First-principles data

At the r²SCAN+rVV10 level, a surface O atom (bonded to 3 Ru, and to Hf of the adsorbate; 0.1 Å above the adsorbate-free surface's top heavy atom) beside intact adsorbed Hf(MeCp)2Me(OMe) on O-precovered Ru(0001) (0.25 ML, hcp sites, 2×2) (adsorbate coverage of 0.57 per nm²) (remark: at best metastable, as a reacted form is lower) shows a distance from O to its nearest bonded Ru neighbour of 2.02 Å, a longest O-Ru bond distance of 2.12 Å and a surface–adsorbate O–Hf bond length of 2.20 Å.